Simulation summary

We ran optB88-vdW//r2SCAN+rVV10 on the reaction Mo(NMe2)4 → Mo(NMe2)3* + NMe2* (with one of the surface's O pulled off it and onto the Mo; Mo(NMe2)4 = tetrakis(dimethylamido)molybdenum) on amorphous MoO3 with 4.1 OH per nm² (a model of molybdenum's native oxide) (1.46 nm² cell) (remark: not checked against measurements; one patch of a glass that a learned potential made) and found that its ΔE_rxn (separated reactants → adsorbed products) is -3.88 eV.
When one fluorine atom introduced into the amorphous Ta2N structure (in one cell, at the highest saddle of the easiest endless path, with nearby atoms Ta 2.03, Ta 2.08, Ta 2.27, N 2.31 Å away, without zero-point energy) is calculated with DFT (r2SCAN) (remark: not checked against measurements; a cell of the glass isn't fully settled; for H in metallic glasses such barriers are mostly above the measured ones; a learned potential made the glass), the overall activation barrier per atom for permeation from F2 in the gas phase is -1.13 eV.